Computed values

With HSE (33% exact exchange) defect energies in mass action, we obtain for GaP (dopant: Zn, doping density: 10^17.05/cm³, growth: 800 °C at anion share 0.7) (remark: in holes, at the solubility limit) a log₁₀(doping limit/cm⁻³) of 18.84. Calculations on Tl2MoO4 (C2) with r2SCAN yield an electron polaron level below the CBM of 1.71 eV, an E_ST (electron) of 0.60 eV and a Mo-centered electron polaron level depth of 1.71 eV. With RPBE, we obtain for the (001) surface of SrLaSb (I4/mmm) (remark: on (001), nearest to Sb and Sr) a RPBE energy barrier for dissociative chemisorption of NH3(g) of 0.86 eV, an activation barrier E_a for NH3(ads) dissociation calculated with the RPBE functional of 1.41 eV and a transition-state energy E_TS for dissociative adsorption of NH3 with the RPBE functional of 0.86 eV. With r2SCAN+rVV10, we obtain for In3SnCl5 (Pc) a formation energy of -1.03 eV per atom. Calculations on GaSb doped to 10^19.51 cm⁻³ with zinc, grown at 400 °C in 10^−1 bar of hydrogen with the anion chemical potential a fraction 0.8 of the way from the anion-poor to the anion-rich limit, and subsequently annealed at 400 °C with r2SCAN yield a log10 of the free hole concentration p in cm⁻³ of 19.51, an acceptor level E_A of 0.0106 eV, a solid solubility as log10(atoms/cm³) of 20.63 and a dopant chemical potential relative to saturation of -0.566 eV. With r2SCAN+rVV10, we obtain for RbGeCl3 (R3m, #160) a magnetic moment per atom of 0.00 μ_B/atom. Calculations on BaSrPtHg (F-43m) with r2SCAN yield a ρ of 8.73 g cm⁻³, a decomposition energy ΔE_d (compound minus competing phases) of 124 meV per atom, a cohesive energy of 3.12 eV per atom and a DOS(E_F) of 0.68 per eV per atom. With r2SCAN, we obtain for Ba2RhIr3 (Pmna) a ρ of 12.97 g cm⁻³, a cohesive energy of 5.28 eV per atom and a DOS(E_F) of 0.77 per eV per atom. Calculations on CuSe2 (Pnnm) with PBE yield a magnetic moment per atom of 0.00 μ_B/atom. With PBE, we obtain for an AcRu2(0001) slab (P6_3/mmc, #194) (same facet, different termination) a surface energy γ of 1.05 J/m2. Calculations on C2H4 bound to the Ca atom in the −2% strained MgO(001) surface with PBE-D3 yield a distance to the site of 3.02 angstrom and a vacuum level shift of -0.32 eV. Calculations on Pa2NiGa4Bi2 (I4/mmm, #139) with r2SCAN yield a ρ of 10.04 g cm⁻³, a decomposition energy ΔE_d (compound minus competing phases) of 75 meV per atom, a cohesive energy of 4.03 eV per atom and a DOS(E_F) of 0.56 per eV per atom.